DFT results

Crystal	Space group	Functional	Remark	Spin moment of Fe [μB]
FeSiO₃	Pbca, no. 61	BLYP	-	3.27
Fe2(SeO3)3	P63/m	optB88-vdW	-	3.63
CuFeSe₂	P4̄2m, no. 111	PBE+D3	D3 may have made this false	2.62
β-FeSe	P4/nmm, no. 129	OFR2	-	2.56